FeSi-type cobalt monosilicide, +3% uniaxial deformation along [111], cell otherwise fixed by vdW-DF2 -> E_strained − E_unstrained 8.525 meV per atom, uniaxial normal stress (compression negative) 7.631 GPa